Simulation summary

Q: What does r²SCAN give for BiBaF7 (space group Pa-3, No. 205)?
A: The Bi–F nearest-neighbor distance is 2.04 Å and the Ba–F nearest-neighbor distance is 2.76 Å.

Task: estimate the r²SCAN+rVV10 result for UHgSr2S5 (space group Cmc21, No. 36).
Answer: Hg–S nearest-neighbor distance 2.42 Å, U–S nearest-neighbor distance 2.64 Å and Sr–S nearest-neighbor distance 3.00 Å

Q: What does r²SCAN give for RbTiF5 (space group Imma)?
A: The Ti–F nearest-neighbor distance is 1.84 Å and the Rb–F nearest-neighbor distance is 2.85 Å.

Q: What does r²SCAN give for Pd6Y2Si (space group R-3m, No. 166)?
A: The Pd–Si nearest-neighbor distance is 2.37 Å and the Y–Pd nearest-neighbor distance is 2.91 Å.

Task: estimate the r²SCAN+rVV10 result for Ca2YHfSb4 (space group P2/m).
Answer: Hf–Sb nearest-neighbor distance 2.93 Å, Y–Sb nearest-neighbor distance 3.05 Å and Ca–Sb nearest-neighbor distance 3.11 Å

Q: What does r²SCAN give for Au2EuCaGe2 (space group Imm2, No. 44)?
A: The Au–Ge nearest-neighbor distance is 2.66 Å, the Ca–Ge nearest-neighbor distance is 3.08 Å and the Eu–Au nearest-neighbor distance is 3.10 Å.

Task: estimate the r²SCAN result for RhYP (space group P-6m2, No. 187).
Answer: Rh–P nearest-neighbor distance 2.33 Å and Y–Rh nearest-neighbor distance 3.05 Å

Q: What does r²SCAN give for NiMoAs (space group Pnma, No. 62)?
A: The Ni–As nearest-neighbor distance is 2.31 Å and the Mo–As nearest-neighbor distance is 2.55 Å.

Q: What does r²SCAN give for MnWVTi (space group F-43m, No. 216)?
A: The Ti–Mn nearest-neighbor distance is 2.63 Å, the Ti–V nearest-neighbor distance is 2.63 Å and the V–W nearest-neighbor distance is 2.63 Å.

Task: estimate the r²SCAN result for Sn3NiMg (space group Cmmm, No. 65).
Answer: Ni–Sn nearest-neighbor distance 2.44 Å and Mg–Sn nearest-neighbor distance 3.26 Å

Q: What does r²SCAN give for In5RuSc (space group P4/mmm, No. 123)?
A: The Ru–In nearest-neighbor distance is 2.73 Å, the closest In–In contact distance is 2.98 Å and the Sc–In nearest-neighbor distance is 3.16 Å.

Task: estimate the r²SCAN result for Au2Ag5Ca4 (space group P2/m, No. 10).
Answer: closest Au–Au contact distance 2.74 Å, Ag–Au nearest-neighbor distance 2.77 Å, closest Ag–Ag contact distance 2.83 Å, Ca–Au nearest-neighbor distance 2.96 Å and Ca–Ag nearest-neighbor distance 3.05 Å